Computed values

According to r2SCAN meta-GGA, monoclinic La2BiH3 (No. 12) has a nearest neighbours (H–H) of 2.26 Å, a nearest neighbours (La–H) of 2.32 Å and a nearest neighbours (La–Bi) of 3.32 Å.
At the r2SCAN meta-GGA level, tetragonal Hf2V2Rh (No. 139) shows a nearest neighbours (V–V) of 2.64 Å and a nearest neighbours (Hf–Rh) of 2.81 Å.
According to r²SCAN+rVV10, orthorhombic TlIn2SnBr5 (No. 36) has a nearest neighbours (Sn–Br) of 2.88 Å, a nearest neighbours (In–Br) of 3.14 Å and a nearest neighbours (Tl–Br) of 3.15 Å.
At the r2SCAN meta-GGA level, tetragonal Li2LaNpO2Se2 (No. 99) shows a nearest neighbours (Np–O) of 2.34 Å, a nearest neighbours (La–O) of 2.38 Å and a nearest neighbours (Li–Se) of 2.53 Å.
According to r²SCAN+rVV10, triclinic C14H13N5OZn (No. 2) has a nearest neighbours (C–H) of 1.08 Å, a nearest neighbours (N–N) of 1.15 Å, a nearest neighbours (C–N) of 1.28 Å, a nearest neighbours (C–O) of 1.32 Å, a nearest neighbours (C–C) of 1.38 Å and a nearest neighbours (Zn–N) of 2.08 Å.
According to r2SCAN meta-GGA, tetragonal Ca2MgPd5Ga2 (No. 127) has a nearest neighbours (Pd–Ga) of 2.53 Å, a nearest neighbours (Ca–Ga) of 2.82 Å and a nearest neighbours (Mg–Pd) of 2.84 Å.
At the r²SCAN+rVV10 level, orthorhombic Ba3Pd4Bi4 (No. 71) shows a nearest neighbours (Pd–Bi) of 2.70 Å, a nearest neighbours (Ba–Bi) of 3.57 Å and a nearest neighbours (Ba–Pd) of 3.57 Å.
According to r2SCAN meta-GGA, cubic Mo3PdPtN (No. 198) has a nearest neighbours (Mo–N) of 2.13 Å and a nearest neighbours (Pd–Pt) of 2.58 Å.
At the r²SCAN+U level, LiNiCoF6 (P42nm) shows a nearest neighbours (Co–F) of 1.88 Å, a nearest neighbours (Ni–F) of 1.97 Å and a nearest neighbours (Li–F) of 1.98 Å.
According to r2SCAN meta-GGA, cubic SrCaHgPb (No. 216) has a nearest neighbours (Ca–Hg) of 3.42 Å, a nearest neighbours (Sr–Hg) of 3.42 Å and a nearest neighbours (Sr–Pb) of 3.42 Å.
According to r2SCAN meta-GGA, orthorhombic Ta6VRu5 (No. 65) has a nearest neighbours (Ta–V) of 2.68 Å and a nearest neighbours (Ta–Ru) of 2.71 Å.
According to r²SCAN+rVV10, monoclinic Cs3InO3 (No. 12) has a nearest neighbours (In–O) of 2.04 Å and a nearest neighbours (Cs–O) of 2.80 Å.
According to r²SCAN+rVV10, HfTi4Te8 (C2) has a nearest neighbours (Ti–Te) of 2.69 Å and a nearest neighbours (Hf–Te) of 2.81 Å.
According to r2SCAN meta-GGA, CeCuSn (P63mc) has a nearest neighbours (Cu–Sn) of 2.70 Å and a nearest neighbours (Ce–Cu) of 3.08 Å.
According to r²SCAN+rVV10, orthorhombic Na2LiGaSb2 (No. 72) has a nearest neighbours (Ga–Sb) of 2.72 Å, a nearest neighbours (Li–Sb) of 2.84 Å and a nearest neighbours (Na–Sb) of 3.17 Å.
At the r2SCAN meta-GGA level, trigonal Ca2MgIn6 (No. 164) shows a nearest neighbours (Mg–In) of 2.92 Å and a nearest neighbours (Ca–In) of 3.47 Å.
At the r2SCAN meta-GGA level, Sc3PbB (Pm-3m) shows a nearest neighbours (Sc–B) of 2.34 Å and a nearest neighbours (Sc–Pb) of 3.30 Å.
At the r²SCAN+U level, tetragonal Y2NpO6 (No. 136) shows a nearest neighbours (Np–O) of 2.07 Å and a nearest neighbours (Y–O) of 2.25 Å.
At the r2SCAN meta-GGA level, cubic Hf2FeCu (No. 225) shows a nearest neighbours (Hf–Cu) of 2.76 Å and a nearest neighbours (Hf–Fe) of 2.76 Å.
At the r2SCAN meta-GGA level, tetragonal Hf4NbGa3 (No. 140) shows a nearest neighbours (Ga–Ga) of 2.65 Å, a nearest neighbours (Nb–Nb) of 2.65 Å, a nearest neighbours (Nb–Ga) of 2.76 Å and a nearest neighbours (Hf–Ga) of 2.82 Å.
At the r2SCAN meta-GGA level, orthorhombic Y4AuGa3 (No. 25) shows a nearest neighbours (Ga–Ga) of 2.62 Å, a nearest neighbours (Au–Ga) of 2.78 Å, a nearest neighbours (Y–Ga) of 3.01 Å and a nearest neighbours (Y–Au) of 3.02 Å.
According to r²SCAN+rVV10, K2Ag2Br5 (P4/mmm) has a nearest neighbours (Ag–Br) of 2.64 Å and a nearest neighbours (K–Br) of 3.32 Å.
According to r2SCAN meta-GGA, orthorhombic PaCr2B6 (No. 71) has a nearest neighbours (B–B) of 1.73 Å, a nearest neighbours (Cr–B) of 2.09 Å and a nearest neighbours (Pa–B) of 2.76 Å.
According to r²SCAN+rVV10, CsKSiOS2 (P-1) has a nearest neighbours (Si–O) of 1.71 Å, a nearest neighbours (Si–S) of 2.07 Å, a nearest neighbours (K–O) of 2.65 Å and a nearest neighbours (Cs–O) of 3.18 Å.
According to r2SCAN meta-GGA, orthorhombic BaSrMgAg (No. 38) has a nearest neighbours (Mg–Ag) of 2.85 Å, a nearest neighbours (Sr–Ag) of 3.47 Å and a nearest neighbours (Ba–Mg) of 3.63 Å.
According to r²SCAN+rVV10, orthorhombic SrLa2Te3 (No. 71) has a nearest neighbours (La–Te) of 3.24 Å and a nearest neighbours (Sr–Te) of 3.26 Å.
According to r²SCAN+rVV10, triclinic C15H12CrN2O2S2 (No. 2) has a nearest neighbours (H–C) of 1.08 Å, a nearest neighbours (C–O) of 1.16 Å, a nearest neighbours (N–C) of 1.34 Å, a nearest neighbours (C–C) of 1.38 Å, a nearest neighbours (N–S) of 1.63 Å and a nearest neighbours (Cr–C) of 1.81 Å.
At the r²SCAN+U level, trigonal Rb3ThU2O9 (No. 156) shows a nearest neighbours (U–O) of 2.07 Å, a nearest neighbours (Th–O) of 2.28 Å and a nearest neighbours (Rb–O) of 3.08 Å.
According to r2SCAN meta-GGA, cubic HfZrRhCu (No. 216) has a nearest neighbours (Hf–Cu) of 2.82 Å, a nearest neighbours (Hf–Rh) of 2.82 Å and a nearest neighbours (Zr–Rh) of 2.82 Å.
According to r²SCAN+rVV10, monoclinic SrSnI4 (No. 12) has a nearest neighbours (Sn–I) of 3.18 Å and a nearest neighbours (Sr–I) of 3.26 Å.
At the r²SCAN+rVV10 level, monoclinic silver(II) nitrate (No. 14) shows a nearest neighbours (N–O) of 1.21 Å and a nearest neighbours (Ag–O) of 2.18 Å.
According to r2SCAN meta-GGA, hexagonal Ce3AlVS7 (No. 173) has a nearest neighbours (Al–S) of 2.23 Å, a nearest neighbours (V–S) of 2.52 Å and a nearest neighbours (Ce–S) of 2.87 Å.